Computed values

diamond-cubic Ge (Fd-3m), C on Ge's site next to In on Ge's site, in its lowest form at each charge by r²SCAN => lowest diagonal component of the elastic dipole tensor in its principal axes, for charge state -1 and a Fermi level at the valence band edge (positive if it swells the crystal) -7.8 eV, median eigenvalue of Pij for q = -1 and EF = Ev (positive = lattice expansion) -7.8 eV, highest elastic dipole principal value for the defect with charge -1, Fermi level at the top of the valence band (expansion positive) -6.0 eV
baddeleyite-type HfO2, C-on-O substitution adjacent to an In-on-Hf substitution, global-minimum configuration found for each charge state by r²SCAN (remark: the supercell may bias an open shell's anisotropy; not checked against measurements) => minimum principal component of the elastic dipole tensor for q = 0 (positive = expansive) 3.1 eV, second-largest principal component of the elastic dipole tensor for charge state 0 (positive if the defect expands the lattice) 8.6 eV, maximum eigenvalue of the elastic dipole tensor Pij for q = 0 (positive = expansive) 18.8 eV
zircon-type HfO4Si, N-on-O substitution adjacent to a Ti-on-Hf substitution, global-minimum configuration found for each charge state by DD-r²SCAN (remark: not checked against measurements) => lowest diagonal component of the elastic dipole tensor in its principal axes, for charge state -1 and a Fermi level at the valence band edge (positive if it swells the crystal) -5.7 eV, median eigenvalue of Pij for q = -1 and EF = Ev (positive = lattice expansion) -5.1 eV, highest elastic dipole principal value for the defect with charge -1, Fermi level at the top of the valence band (expansion positive) 0.4 eV
α-quartz O2Si, Ge-on-Si substitution adjacent to a S-on-O substitution, global-minimum configuration found for each charge state by DD-r²SCAN (remark: not checked against measurements) => minimum principal component of the elastic dipole tensor for q = 0 (positive = expansive) 1.8 eV, second-largest principal component of the elastic dipole tensor for charge state 0 (positive if the defect expands the lattice) 4.2 eV, maximum eigenvalue of the elastic dipole tensor Pij for q = 0 (positive = expansive) 10.9 eV
monoclinic O2Zr (#14), N-on-O substitution adjacent to a Ta-on-Zr substitution, global-minimum configuration found for each charge state by r²SCAN (remark: the pair may not be bound; the supercell may bias an open shell's anisotropy; not checked against measurements) => lowest diagonal component of the elastic dipole tensor in its principal axes, for charge state +3 and a Fermi level at the valence band edge (positive if it swells the crystal) -5.7 eV, median eigenvalue of Pij for q = +3 and EF = Ev (positive = lattice expansion) -1.2 eV, highest elastic dipole principal value for the defect with charge +3, Fermi level at the top of the valence band (expansion positive) 7.4 eV
4H-SiC (P63mc), Cl on C's site next to P on C's site, in its lowest form at each charge by HSE06 (remark: not checked against measurements) => lowest diagonal component of the elastic dipole tensor in its principal axes, for charge state -1 and a Fermi level at the valence band edge (positive if it swells the crystal) 35.7 eV, median eigenvalue of Pij for q = -1 and EF = Ev (positive = lattice expansion) 37.2 eV, highest elastic dipole principal value for the defect with charge -1, Fermi level at the top of the valence band (expansion positive) 44.4 eV
rhombohedral AlLaO3, Si interstitial, most stable configuration on the diffusion path by HSE06 (remark: rough, as the host's stress is far from linear; depends on the cell's size; a rival form or path lies close; not checked against measurements) => lowest diagonal component of the elastic dipole tensor in its principal axes, for charge state +4 and a Fermi level at the valence band edge (positive if it swells the crystal) 17.3 eV, median eigenvalue of Pij for q = +4 and EF = Ev (positive = lattice expansion) 29.2 eV, highest elastic dipole principal value for the defect with charge +4, Fermi level at the top of the valence band (expansion positive) 57.5 eV
α-GaN, Fe-on-Ga substitution adjacent to the Li interstitial, global-minimum configuration found for each charge state by HSE06 (remark: not checked against measurements) => lowest diagonal component of the elastic dipole tensor in its principal axes, for charge state +1 and a Fermi level at the valence band edge (positive if it swells the crystal) 5.1 eV, median eigenvalue of Pij for q = +1 and EF = Ev (positive = lattice expansion) 8.4 eV, highest elastic dipole principal value for the defect with charge +1, Fermi level at the top of the valence band (expansion positive) 8.6 eV
sapphire (Al2O3), La-on-Al substitution adjacent to an Y-on-Al substitution, global-minimum configuration found for each charge state by r²SCAN (remark: the supercell may bias an open shell's anisotropy; not checked against measurements) => lowest diagonal component of the elastic dipole tensor in its principal axes, for charge state +1 and a Fermi level at the valence band edge (positive if it swells the crystal) 35.0 eV, median eigenvalue of Pij for q = +1 and EF = Ev (positive = lattice expansion) 52.8 eV, highest elastic dipole principal value for the defect with charge +1, Fermi level at the top of the valence band (expansion positive) 56.6 eV
diamond cubic Si (#227), substitutional Au atom adjacent to the F interstitial, global-minimum configuration found for each charge state by HSE06 (remark: the spin is unsure) => minimum principal component of the elastic dipole tensor for q = 0 (positive = expansive) 5.5 eV, second-largest principal component of the elastic dipole tensor for charge state 0 (positive if the defect expands the lattice) 5.6 eV, maximum eigenvalue of the elastic dipole tensor Pij for q = 0 (positive = expansive) 19.1 eV
w-AlN, O-on-N substitution adjacent to a Ti-on-Al substitution, global-minimum configuration found for each charge state by r²SCAN (remark: not checked against measurements) => lowest diagonal component of the elastic dipole tensor in its principal axes, for charge state -1 and a Fermi level at the valence band edge (positive if it swells the crystal) -0.7 eV, median eigenvalue of Pij for q = -1 and EF = Ev (positive = lattice expansion) 14.7 eV, highest elastic dipole principal value for the defect with charge -1, Fermi level at the top of the valence band (expansion positive) 15.5 eV
zinc-blende SZn, Ag-on-Zn substitution adjacent to a Zn monovacancy, global-minimum configuration found for each charge state by r²SCAN (remark: not checked against measurements) => lowest diagonal component of the elastic dipole tensor in its principal axes, for charge state -2 and a Fermi level at the valence band edge (positive if it swells the crystal) -4.1 eV, median eigenvalue of Pij for q = -2 and EF = Ev (positive = lattice expansion) 0.2 eV, highest elastic dipole principal value for the defect with charge -2, Fermi level at the top of the valence band (expansion positive) 0.7 eV
ordered Hf0.5Zr0.5O2 (#7), Y-on-Hf substitution adjacent to an O monovacancy, ordered alloy, lowest-energy configuration for each charge state by DD-r²SCAN (remark: the supercell may bias an open shell's anisotropy; not checked against measurements) => minimum principal component of the elastic dipole tensor for q = 0 (positive = expansive) 5.1 eV, second-largest principal component of the elastic dipole tensor for charge state 0 (positive if the defect expands the lattice) 6.0 eV, maximum eigenvalue of the elastic dipole tensor Pij for q = 0 (positive = expansive) 8.6 eV
monoclinic Ga2O3, Fe-on-Ga substitution adjacent to a Ge-on-Ga substitution, global-minimum configuration found for each charge state by r²SCAN (remark: the pair may not be bound; the supercell may bias an open shell's anisotropy; not checked against measurements) => lowest diagonal component of the elastic dipole tensor in its principal axes, for charge state +2 and a Fermi level at the valence band edge (positive if it swells the crystal) -3.8 eV, median eigenvalue of Pij for q = +2 and EF = Ev (positive = lattice expansion) -3.1 eV, highest elastic dipole principal value for the defect with charge +2, Fermi level at the top of the valence band (expansion positive) 2.5 eV
B4 OZn, Ag-on-Zn substitution adjacent to an O monovacancy, global-minimum configuration found for each charge state by HSEsol (remark: not checked against measurements) => lowest diagonal component of the elastic dipole tensor in its principal axes, for charge state +1 and a Fermi level at the valence band edge (positive if it swells the crystal) 9.9 eV, median eigenvalue of Pij for q = +1 and EF = Ev (positive = lattice expansion) 12.0 eV, highest elastic dipole principal value for the defect with charge +1, Fermi level at the top of the valence band (expansion positive) 12.7 eV
zinc-blende AsGa (#216), antisite Ga on the As sublattice adjacent to a S-on-As substitution, global-minimum configuration found for each charge state by HSE06 (remark: the spin is unsure) => lowest diagonal component of the elastic dipole tensor in its principal axes, for charge state +1 and a Fermi level at the valence band edge (positive if it swells the crystal) -0.6 eV, median eigenvalue of Pij for q = +1 and EF = Ev (positive = lattice expansion) -0.2 eV, highest elastic dipole principal value for the defect with charge +1, Fermi level at the top of the valence band (expansion positive) 5.2 eV
zinc-blende GaP (#216), O-on-P substitution adjacent to a Zn-on-Ga substitution, global-minimum configuration found for each charge state by HSE06 (remark: the pair may not be bound; not checked against measurements) => lowest diagonal component of the elastic dipole tensor in its principal axes, for charge state -2 and a Fermi level at the valence band edge (positive if it swells the crystal) -15.1 eV, median eigenvalue of Pij for q = -2 and EF = Ev (positive = lattice expansion) -10.2 eV, highest elastic dipole principal value for the defect with charge -2, Fermi level at the top of the valence band (expansion positive) 2.5 eV
rock-salt MgO, Na-on-Mg substitution adjacent to a Sc-on-Mg substitution, global-minimum configuration found for each charge state by r²SCAN (remark: not checked against measurements) => minimum principal component of the elastic dipole tensor for q = 0 (positive = expansive) 8.3 eV, second-largest principal component of the elastic dipole tensor for charge state 0 (positive if the defect expands the lattice) 8.5 eV, maximum eigenvalue of the elastic dipole tensor Pij for q = 0 (positive = expansive) 9.1 eV
bixbyite In2O3 (#206), Ga-on-In substitution adjacent to the F interstitial, global-minimum configuration found for each charge state by DD-r²SCAN (remark: the supercell may bias an open shell's anisotropy; not checked against measurements) => minimum principal component of the elastic dipole tensor for q = 0 (positive = expansive) -5.2 eV, second-largest principal component of the elastic dipole tensor for charge state 0 (positive if the defect expands the lattice) -0.6 eV, maximum eigenvalue of the elastic dipole tensor Pij for q = 0 (positive = expansive) 3.8 eV
Si2N2O (Cmc21), Al on Si's site next to Al on Si's site, in its lowest form at each charge by DD-r²SCAN (remark: the supercell may bias an open shell's anisotropy; not checked against measurements) => lowest diagonal component of the elastic dipole tensor in its principal axes, for charge state +1 and a Fermi level at the valence band edge (positive if it swells the crystal) 5.7 eV, median eigenvalue of Pij for q = +1 and EF = Ev (positive = lattice expansion) 10.7 eV, highest elastic dipole principal value for the defect with charge +1, Fermi level at the top of the valence band (expansion positive) 14.2 eV
CaF2 (#225), F self-interstitial adjacent to a F self-interstitial, global-minimum configuration found for each charge state by HSE06 (remark: the spin is unsure; the supercell may bias an open shell's anisotropy; not checked against measurements) => lowest diagonal component of the elastic dipole tensor in its principal axes, for charge state +1 and a Fermi level at the valence band edge (positive if it swells the crystal) 9.6 eV, median eigenvalue of Pij for q = +1 and EF = Ev (positive = lattice expansion) 11.2 eV, highest elastic dipole principal value for the defect with charge +1, Fermi level at the top of the valence band (expansion positive) 11.6 eV
cassiterite (O2Sn), Mo-on-Sn substitution, global-minimum configuration found for each charge state by HSE06 (remark: the supercell may bias an open shell's anisotropy; not checked against measurements) => lowest diagonal component of the elastic dipole tensor in its principal axes, for charge state +1 and a Fermi level at the valence band edge (positive if it swells the crystal) -7.4 eV, median eigenvalue of Pij for q = +1 and EF = Ev (positive = lattice expansion) -4.8 eV, highest elastic dipole principal value for the defect with charge +1, Fermi level at the top of the valence band (expansion positive) -4.2 eV
argutite (GeO2), Ga-on-Ge substitution adjacent to a Ga-on-Ge substitution, global-minimum configuration found for each charge state by HSEsol (remark: the pair may not be bound; not checked against measurements) => lowest diagonal component of the elastic dipole tensor in its principal axes, for charge state -2 and a Fermi level at the valence band edge (positive if it swells the crystal) 10.5 eV, median eigenvalue of Pij for q = -2 and EF = Ev (positive = lattice expansion) 11.1 eV, highest elastic dipole principal value for the defect with charge -2, Fermi level at the top of the valence band (expansion positive) 12.9 eV
ZrSiO4 (I41/amd), P on Si's site next to P on Si's site, in its lowest form at each charge by r²SCAN (remark: not checked against measurements) => minimum principal component of the elastic dipole tensor for q = 0 (positive = expansive) 3.0 eV, second-largest principal component of the elastic dipole tensor for charge state 0 (positive if the defect expands the lattice) 3.9 eV, maximum eigenvalue of the elastic dipole tensor Pij for q = 0 (positive = expansive) 7.2 eV
wurtzite BeO (#186), Li-on-Be substitution adjacent to an O monovacancy, global-minimum configuration found for each charge state by HSE06 (remark: not checked against measurements) => lowest diagonal component of the elastic dipole tensor in its principal axes, for charge state +1 and a Fermi level at the valence band edge (positive if it swells the crystal) 6.8 eV, median eigenvalue of Pij for q = +1 and EF = Ev (positive = lattice expansion) 10.8 eV, highest elastic dipole principal value for the defect with charge +1, Fermi level at the top of the valence band (expansion positive) 13.0 eV
cuprite Cu2O, Mg-on-Cu substitution adjacent to an O monovacancy, global-minimum configuration found for each charge state by HSE06 (remark: not checked against measurements) => lowest diagonal component of the elastic dipole tensor in its principal axes, for charge state -1 and a Fermi level at the valence band edge (positive if it swells the crystal) -23.3 eV, median eigenvalue of Pij for q = -1 and EF = Ev (positive = lattice expansion) -17.3 eV, highest elastic dipole principal value for the defect with charge -1, Fermi level at the top of the valence band (expansion positive) -12.1 eV
cubic O3Y2, Au interstitial, most stable configuration on the diffusion path by PBEsol (remark: not checked against measurements) => lowest diagonal component of the elastic dipole tensor in its principal axes, for charge state +1 and a Fermi level at the valence band edge (positive if it swells the crystal) 7.1 eV, median eigenvalue of Pij for q = +1 and EF = Ev (positive = lattice expansion) 15.7 eV, highest elastic dipole principal value for the defect with charge +1, Fermi level at the top of the valence band (expansion positive) 19.7 eV